Calculated properties

Formula & System & Method & Remark & Lowest segregation energy, referenced to a substitutional site in bulk WSi2 (negative values favour segregation) [eV] \\
\hline
substitutional Ti on the W sublattice at the (211) twin boundary in C11b WSi2 & one solute per 0.85 nm² of boundary area & RPBE & not checked against measurements & -0.32 \\